r2SCAN+rVV10 predicts that the reaction N-Si(SiCl3)Cl2* + N2H4 → N-Si(SiCl3)Cl(NHNH2)* + HCl (co-reactant's ligand exchange; following N-H* + Si2Cl6 → N-Si(SiCl3)Cl2* + HCl; the grafted Si is bonded to one NH of the surface; SiCl3 = trichlorosilyl) on β-Si₃N₄(0001) with mixed NH₂ (6.0 per nm²) and NH (6.0 per nm²) termination (1.50 nm² surface cell) (remark: this method missed its lab check on barriers; a higher saddle may lie on the way) has an activation barrier from the adsorbed state of 0.92 eV, a ΔETS with reactants at infinite separation as reference of 0.10 eV, an Ea,rev (from adsorbed products) of 0.80 eV and an overall reaction barrier, maximum energy rise from any state to a subsequent state, including product desorption of 1.17 eV.